C13H19BO3 (P-1) / r2SCAN / r2SCAN gap without SOC 4.23 eV